Compound; Case; Functional; Remark; Core-level Cu 2p3/2 binding energy (from the Fermi level, calibrated to one measured line) [eV]; Core-level Cu 2p3/2 binding-energy shift (relative to the substrate's own line) [eV]
bare (111)-oriented copper surface; "surface Cu atom (bonded to 9 Cu, and to N of the adsorbate; 0.2 Å above the adsorbate-free surface's top heavy atom; one of 2 alike) beside intact adsorbed SiMe(NMe2)3, adsorbed at a surface density of 1.14 × 10¹⁴ per cm²"; PBEsol ΔSCF on r2SCAN+rVV10 geometries; its lab check passed, but had no case like this; 932.43; -0.38